[r²SCAN] SrV3O9 in C222_1, orthorhombic (remark: the magnetic order is undecided): maximum local magnetic moment = 0.37 μ_B, saturation magnetic polarisation Js = 0.05 T, energy advantage of parallel spin alignment over the best alternative arrangement = 0.0 meV per magnetic atom
[r²SCAN] TiGeF6 in P213, (110) surface (remark: perhaps lowered by a distortion): surface energy σ = 0.20 J m⁻²
[r²SCAN] betaII-lithium orthovanadate: electron polaron level below the CBM = 1.97 eV, electron self-trapping energy = 0.93 eV
[r2SCAN+U] Cr2Mo3O12 in R-3c: cell volume per atom = 17.0 Å^3/atom
[r²SCAN] Mo7Se8 in P3_1, trigonal (remark: the magnetic order is undecided): maximum local magnetic moment = 1.65 μ_B, saturation magnetic polarisation Js = 0.07 T, abs(P(EF)) = 68 %, energy advantage of parallel spin alignment over the best alternative arrangement = 1 meV per magnetic atom
[HSE06] CsTb5S8 in C2/m, monoclinic (remark: 4f levels left out): calculated band gap = 2.98 eV
[r²SCAN] Hf3Zr3Os4Hg3 in R3m, rhombohedral: cell volume per atom = 19.0 Å^3/atom
[r2SCAN+rVV10] ordered Ga0.2Al0.8N in R3m, rhombohedral: magnetic moment per atom = 0.00 μB/atom
[HSE06] MgSnSe3 in Fddd, orthorhombic: calculated band gap = 1.26 eV
[r2SCAN+U] BaCu2O4 in I4_1/a, tetragonal: elongation of the equilibrium crystal habit = 1, ECS flatness = 1.49, Wulff area ratio A_{hkl}/A_total for the dominant form = 38 %, average surface energy γ_avg of the Wulff particle = 0.88 J m⁻², formation energy E_f of 5 nm NPs = -1.282 eV/atom, particle sphericity from the Wulff construction = 0.91
[HSE06+D3] PbF3 in P4_2/m, tetragonal: calculated Eg (direct) = 3.56 eV, calculated SOC-corrected band gap = 3.48 eV, calculated density = 7.06 g/cm3, decomposition energy ΔEd (compound minus competing phases) = -30 meV atom⁻¹
[TASK] chalcopyrite BeGeN2: calculated offset of the lowest direct gap above the band gap from the TASK meta-GGA = 0.07 eV
[HSE06] KNaUSiO6 in P4_2/m, tetragonal: calculated Eg (direct) = 4.06 eV
[r²SCAN] La4CuAl3O12 in R-3c, rhombohedral (remark: the magnetic order is undecided): magnetic moment per atom = 0.10 μB/atom
[r²SCAN] Er4WN4 in P4/nmm, (111) surface: work function Φ = 2.71 eV
[r²SCAN] La3Cu5 in Cmcm, orthorhombic (remark: the magnetic order is undecided): magnetic moment per atom = 0.03 μB/atom
[r²SCAN] Na4PtO5 in I4/m, tetragonal, (0 0 1) surface plane: surface energy σ = 0.06 J m⁻²
[RPA, on RPBE's structures] Ca6Au5 in Immm, (001) surface (remark: relaxed again to a volume 8% larger than its try's): adsorption energy of CO in the random phase approximation = -0.58 eV
[HSE06+D3] Cs4Mg3As2S2 in Cccm, orthorhombic: calculated Eg (direct) = 2.83 eV, calculated SOC-corrected band gap = 2.68 eV, calculated density = 4.09 g/cm3, decomposition energy ΔEd (compound minus competing phases) = 24 meV atom⁻¹
[r²SCAN] LuSb3O9 in P2_1/m, monoclinic: calculated density = 7.28 g/cm3, decomposition energy ΔEd (compound minus competing phases) = -11 meV atom⁻¹, atomisation energy per atom = 4.86 eV/atom
[r²SCAN] Ca4Sc7HfZr4AsS23 in P1, triclinic, neutral S vacancy: change in net spin moment caused by a single vacancy = 0.00 μ_B
[r2SCAN+rVV10] Cs2MnSe2 in Ibam, orthorhombic: average surface energy γ_avg of the Wulff particle = 0.30 J m⁻², Wulff area ratio A_{hkl}/A_total for the dominant form = 35 %, ECS flatness = 1.17, elongation of the equilibrium crystal habit = 1.76, particle sphericity from the Wulff construction = 0.87, formation energy E_f of 5 nm NPs = -1.225 eV/atom
[r²SCAN] Cu5Hg2BeGe2Te10 in I-42m, tetragonal, spin polarization neglected: calculated density = 6.45 g/cm3, atomisation energy per atom = 2.88 eV/atom, total density of states (TDOS) at EF = 0.214 per eV per atom
[r²SCAN] CeNi3 in Immm: magnetic moment per atom = 0.04 μB/atom